Simulation summary

| Crystal | Symmetry | Theory | Volume [Å³/atom] |
|---|---|---|---|
| PtGa4 | Fmmm | GGA-PBEsol | 18 |
| MoPtSe4 | P-6m2 | PBE+D3(BJ) | 20 |